Computed values

Compound	Space group	Method	Result
Y3Zn3Sn2	Cmcm	r2SCAN	magnitude of ms(Y) with SOC 0.19 μ_B; total spin moment (SOC included) 1.52 μB per formula unit
monoclinic Ag2As3	C2/m	r2SCAN	mean Bader basin volume V_Bader of Ag 23.1 Å^3; mean Bader basin volume V_Bader of As 22.9 Å^3